Computed values

A surface Hf atom (bonded to 6 O, and to N of the adsorbate; 1.5 Å below the adsorbate-free surface's top heavy atom) beside intact adsorbed SiMe3(NMe2) on hydroxylated monoclinic HfO2(-111), with 2.3 terminal OH and 2.3 bridging OH per nm² (coverage 0.76 per nm²) was studied in r2SCAN ΔSCF on r2SCAN+rVV10 geometries (remark: its lab check passed, but had no case like this; less sure for a transition metal in a compound), where its core-level Hf 4f7/2 binding-energy shift (relative to the substrate's own line) equals 0.21 eV, its initial-state part of the Hf 4f7/2 shift (relative to the substrate's own line) equals 0.20 eV and its final-state (screening) part of the Hf 4f7/2 shift (relative to the substrate's own line) equals 0.01 eV. An O atom (bonded to 2 In and 2 Zn; 3.51 Å from the defect) at interstitial H (charge -1; as H on metal; nearest metals Zn at 1.7 Å, Zn at 1.8 Å, In at 2.7 Å, Zn at 2.7 Å and Zn at 2.9 Å) in amorphous indium zinc oxide with an atomic In:Zn ratio of 1:3 was studied in HSE06 on r2SCAN geometries (remark: such values missed their lab check; a learned potential made the glass; usually not the lowest form at this charge), where its quadrupole coupling C_Q of ¹⁷O equals 2.09 MHz. a polar tetragonal (P4mm) PbZr0.5Ti0.5O3(001) slab between the (001) faces of two short-circuited copper electrodes (17 cation planes thick, ending in (Zr,Ti)O2, ordered alloy, fcc Cu strained to fit the film, abrupt single-domain model) was studied in PBEsol with a finer k-mesh on r2SCAN+rVV10 geometries (remark: the same calculation in r2SCAN+rVV10 missed its lab check; a band edge may be pinned at the Fermi level; includes any change in the interface's bonding), where its change in the electron barrier on polarization switching (pointing away from the electrode minus toward it) equals 1.00 eV. (Re_MoV_Te) pair in suspended monolayer 2H-MoTe2 was studied in r2SCAN+rVV10 (remark: not checked against measurements), where its binding energy (positive if they attract) (between neutral defects) equals 0.46 eV. the aqueous wet-etch step in which water breaks the Ge-H bond of the germanium model cluster Ge(GeH3)3-H (3 further explicit waters, in pure water, direct path with no adduct) was studied in ωB97M-V/SMD//B3LYP-D4 (remark: this method missed its lab check), where its Gibbs energy of the reactant complex relative to the separated reactants (25 °C) equals 18.6 kJ/mol, its Gibbs energy of the transition state relative to the separated reactants (Ge-O forms, Ge-H breaks and 4 H transfers, 25 °C) equals 197.5 kJ/mol and its Gibbs energy of the product complex relative to the separated reactants (25 °C) equals 21.0 kJ/mol. gaseous SnMeF3⁺ (doublet, cation of: trifluoro(methyl)tin) was studied in ωB97X-D3(BJ), where its zero-point energy equals 1.085 eV, its lowest harmonic wavenumber equals 86 cm-1 and its highest harmonic wavenumber equals 3222 cm-1. Within scalar-relativistic MP2, the isolated neutral Li–Br diatomic system (lowest electronic state found, head-on collision, by centre-of-mass energy) (remark: not checked against measurements) is found to have a distance of closest approach (at 1000 eV) of 0.2847 Å. Within r²SCAN, the O vacancy in monoclinic zirconium(IV) oxide in No. 14 (threefold O site, charge +2) (remark: a lower structure may have been missed; this charge state may not be the stable one) is found to have a distance from the vacant site to O (the nearest O) of 2.19 Å, a distance from the vacant site to Zr (the 2 nearest Zr) of 2.29 Å, a distance from the vacant site to Zr (the 3rd nearest Zr) of 2.33 Å, a distance from the vacant site to O (the 2nd nearest O) of 2.43 Å and a distance from the vacant site to O (the 3rd nearest O) of 2.53 Å. A Zn atom (neighbours O at 1.91, 1.96 and 1.99 Å; H at 1.69 Å; nearest metal Zn at 2.87 Å; 1.69 Å from the defect) at interstitial H (charge -1; as H on metal; nearest metals Zn at 1.7 Å, Zn at 1.7 Å, Zn at 2.7 Å, In at 2.9 Å and Zn at 3.0 Å) in amorphous multicomponent oxide with In, Ga and Zn cations in a mole ratio of 1:1:2 was studied in LAK ΔSCF on r2SCAN geometries (remark: not checked against measurements; a learned potential made the glass; usually not the lowest form at this charge; without the cell's charged background, about 0.2 eV higher per unit of positive charge), where its core-level Zn 2p binding-energy shift (relative to its element's mean in the defect-free film) equals -0.12 eV. NH2 adsorbed on a free monolayer of h-BN (coverage 0.74 per nm², intact) was studied in r2SCAN+rVV10 (remark: not checked against measurements), where its adsorption energy (negative if bound) equals -0.16 eV. Within HSE06 on r2SCAN+rVV10 geometries, layered hexagonal (held flat) GaN with Mg on 6.25% of the cation sites and compensating vacancies on 2.08% of the N sites (stress-free, one quasi-random Ga45Mg3N47 cell) (remark: this method missed its lab check) is found to have a calculated band gap (counting any defect levels) of 1.59 eV. gaseous Si(NMe2)(OEt) (name: (dimethylamido)(ethoxo)silicon) was studied in ωB97X-D3(BJ), where its zero-point energy equals 4.221 eV. Within r2SCAN+rVV10, AlN(0001), with NH2 on three in four of the top Al atoms and NH3 on the rest, after replacing 1.0 NH2 per nm² by Cl (1.00 nm² cell) (remark: the polar slab has an unscreened field) is found to have a shift of the vacuum level from the unmodified surface (against the potential deep in the slab) of 0.53 eV. the gas-phase dissociation Mg(OH)(OMe)⁺ → Mg(OMe)⁺ + OH was studied in ωB97M-V//ωB97X-D3(BJ) (remark: not checked against measurements), where its dissociation energy at 0 K equals 2.74 eV. Within r²SCAN, gallium sesquioxide in No. 12 (β-gallia-type structure, axes b < c < a, β = 104°, in biaxial tension in (010), equal strains in the plane, free along its normal) (remark: on a k-mesh that may miss the band edges; past the first instability in r2SCAN) is found to have a calculated band gap (at 8% biaxial strain) of 1.87 eV, a calculated band gap (at 8.5% biaxial strain) of 1.84 eV, a calculated band gap (at 9% biaxial strain) of 1.80 eV, a calculated band gap (at 10% biaxial strain) of 1.65 eV, a calculated band gap (at 11% biaxial strain) of 1.49 eV and a calculated band gap (at 12% biaxial strain) of 1.34 eV. the surface reaction CH3C(CH3)NH(a) → CH3C(CH3)N(a) + H(a) on the N termination of ε-TaN(10-11) was studied in rev-vdW-DF2 (remark: this method missed its lab check), where its activation barrier from the adsorbed reactant equals 1.47 eV and its energy of the transition state relative to the gas-phase reactant equals -1.52 eV.